With r2SCAN+rVV10, we obtain for Pm-3m TbZn(110) on P42/mnm Bi2MgO6(110) a closest atomic contact across the interface of 1.96 Å and an interfacial dipole shift of -2.93 eV.
With r2SCAN+rVV10 with HSE06 band edges, we obtain for a TaN(110) contact to 1L-InSe (remark: the sheet didn't stay whole; this method failed a lab check: a barrier's change between two contacts, against spectra) an n-type Schottky barrier height of 1.07 eV and a p-type Schottky barrier height of 1.34 eV.
With r2SCAN+rVV10 with HSE06 band edges, we obtain for rhombohedral RbDyS<sub>2</sub>(0001) with a CaFe2O4-type SrY<sub>2</sub>O<sub>4</sub>(100) overlayer (remark: 4f levels left out) a hole barrier from SrY<sub>2</sub>O<sub>4</sub> into RbDyS<sub>2</sub> of -1.12 eV and an electron barrier from RbDyS<sub>2</sub> into SrY<sub>2</sub>O<sub>4</sub> of 1.04 eV.
Calculations on cubic BaSnO<sub>3</sub>(100) with a half-Heusler HoNiSb(100) overlayer with r2SCAN+rVV10 with HSE06 band edges (remark: 4f levels left out) yield a hole barrier from HoNiSb into BaSnO<sub>3</sub> of 3.38 eV and an electron barrier from BaSnO<sub>3</sub> into HoNiSb of 1.21 eV.
With r2SCAN+rVV10, we obtain for cubic TiN(100)/orthorhombic BaGeO<sub>3</sub>(001) a closest atomic contact across the interface of 2.20 Å and an interfacial dipole shift of 1.63 eV.
With r2SCAN+rVV10 with HSE06 band edges, we obtain for tetragonal SnO<sub>2</sub>(101) with an orthorhombic BaBr<sub>2</sub>(001) overlayer, lattice match 3 a hole barrier from BaBr<sub>2</sub> into SnO<sub>2</sub> of 1.24 eV and an electron barrier from SnO<sub>2</sub> into BaBr<sub>2</sub> of 3.58 eV.
With r2SCAN+rVV10 with HSE06 band edges, we obtain for trigonal Hf<sub>2</sub>N<sub>2</sub>S(0001) with a cubic SrO(100) overlayer, lattice match 2 a hole barrier from SrO into Hf<sub>2</sub>N<sub>2</sub>S of -2.18 eV and an electron barrier from Hf<sub>2</sub>N<sub>2</sub>S into SrO of 0.841 eV.
With r2SCAN+rVV10, we obtain for WS<sub>2</sub>/ZrS<sub>3</sub> bilayer an interfacial binding energy (E<sub>b</sub>) of 17.5 meV Å⁻², a vertical distance between the layers of 3.36 Å and a dipole-induced potential step at the interface of 0.00940 eV.
With r2SCAN+rVV10, we obtain for fcc Pt(100)/monoclinic Li<sub>3</sub>TaO<sub>4</sub>(001) a closest atomic contact across the interface of 2.15 Å and an interfacial dipole shift of 1.57 eV.
With r2SCAN+rVV10, we obtain for hexagonal Mg(0001)/orthorhombic CaTiO<sub>3</sub>(001) (remark: this method failed a lab check: work of separation) a work of separation (WoS) of 1.03 J m⁻².
With r2SCAN+rVV10 with HSE06 band edges, we obtain for tetragonal AgInS<sub>2</sub>(101) with a rhombohedral CuInO<sub>2</sub>(01-12) overlayer a hole barrier from CuInO<sub>2</sub> into AgInS<sub>2</sub> of 0.0132 eV and an electron barrier from AgInS<sub>2</sub> into CuInO<sub>2</sub> of 0.246 eV.
Calculations on the Zr-terminated SrZrO<sub>3</sub>(010)–Ir(001) interface with r2SCAN+rVV10 yield an interface distance d<sub>int</sub> of 2.07 Å.